crystal  system  theory  remark  result
pair of neutral Be and Sr atoms in vacuum  lowest electronic state found, head-on collision, by centre-of-mass energy  scalar-relativistic LDA  not checked against measurements  minimum internuclear distance at a collision energy of 1000 eV 0.3432 Å; minimum internuclear distance at a collision energy of 3000 eV 0.2008 Å
pair of neutral P and Pt atoms in vacuum  lowest electronic state found, head-on collision, by centre-of-mass energy  scalar-relativistic LDA  not checked against measurements; lacks spin-orbit coupling, which matters here  minimum internuclear distance at a collision energy of 1 eV 1.568 Å; minimum internuclear distance at a collision energy of 3 eV 1.527 Å; minimum internuclear distance at a collision energy of 10 eV 1.423 Å; minimum internuclear distance at a collision energy of 30 eV 1.263 Å; minimum internuclear distance at a collision energy of 100 eV 1.037 Å
an isolated pair of neutral Sr and Xe atoms  lowest electronic state found, head-on collision, by centre-of-mass energy  scalar-relativistic LDA  not checked against measurements  minimum internuclear distance at a collision energy of 1000 eV 0.703 Å; minimum internuclear distance at a collision energy of 3000 eV 0.4955 Å
pair of neutral S and Pd atoms in vacuum  lowest electronic state found, head-on collision, by centre-of-mass energy  scalar-relativistic CCSD(T)  not checked against measurements  minimum internuclear distance at a collision energy of 1000 eV 0.551 Å; minimum internuclear distance at a collision energy of 3000 eV 0.3772 Å